When CrLi₂NaO₄ (space group No. 121) (pressurized to 7.5 GPa) is calculated with r2SCAN meta-GGA, the change in cell volume is -11.68 %.